Simulation summary

AgAlO2 (P63/mmc), +2.4% shear strain between [11-20] and [1-100] | rMGGAC (remark: doubtful) | harmonic average of the effective mass of holes over crystal directions 2.578 m_0
ZrHfMg2N4 (P2/m), +2% biaxial strain in the (001) plane, other dimensions held | MGGAC | calculated minimum vertical band gap 1.774 eV
chromium(IV) oxide (CrO2) (R3m), on the lattice of MoO2 | rev-vdW-DF2 (remark: doubtful: the result may have an error that comes from the set-up or the analysis) | Voigt–Reuss–Hill shear modulus 40.72 GPa | Young's modulus (Voigt–Reuss–Hill average) 89.39 GPa | second-order elastic constant C11 235.0 GPa | second-order elastic constant C12 57.23 GPa | second-order elastic constant C13 -12.35 GPa | second-order elastic constant C44 20.34 GPa
GaTaZrC (P3m1) | MACE-MPA-0 (machine-learned potential) (remark: without LO-TO splitting) | top zone-centre optical mode 478 1/cm
AuTlCl4 (C2/m), on the lattice of AuTlBr4 | HSE06 hybrid DFT (remark: doubtful) | effective mass of electrons 1.29 m_0
AuCr2Se4 (Fd-3m) | r2SCAN+rVV10 | density of states within about 0.4 eV of the Fermi energy 0.333 states/eV per atom | spin polarisation in the vicinity of the Fermi level 38.08 % | largest single-site spin moment (m_max) 2.994 μ_B
CBrN (Pmmn), -1.6% biaxial strain in the (010) plane | DD-r2SCANH | calculated minimum vertical band gap 8.611 eV
Mg14Si5O24 (Pbam), +2% biaxial strain in the (001) plane | r2SCAN meta-GGA | energy difference ΔE with respect to the unstrained lattice 8.197 meV per atom | mean biaxial stress (tension positive) 6.535 GPa
SnAl2CaO6 (P-3m1) | rev-vdW-DF2 | harmonic average of the effective mass of holes over crystal directions 1.026 m_0 | Voigt–Reuss–Hill shear modulus 58.36 GPa | Young's modulus (Voigt–Reuss–Hill average) 156.1 GPa | second-order elastic constant C11 212.5 GPa | second-order elastic constant C12 102.1 GPa
TiIn2F6 (P-3m1), +2.4% uniaxial strain along [1-100] | WC | energy difference ΔE with respect to the unstrained lattice 0.357 meV per atom | σ_uniaxial (tensile > 0) 0.354 GPa
Rb2KAu3Bi2 (R-3m) | DFT (PBEsol) | ΔHf -0.31 eV per atom
potassium lithium tungstate (KLiWO4) (I-4) | DFT (PBEsol) | ΔHf -2.19 eV per atom